Computed values

crystal	space group	case	method	remark	result
monoclinic LiLa₂RuO₆	P2₁/c	uniaxially strained by +1.5% along [010]	PBE	not the ground state	longest distance from Ru to its first shell of neighbours 1.983 Å; mean transverse strain -0.422 %
Mo2RuCuAl8	Pmm2	-1% biaxial strain in the (001) plane	r2SCAN	-	longest distance from Ru to its first shell of neighbours 2.754 Å; strain normal to the (001) plane 0.373 %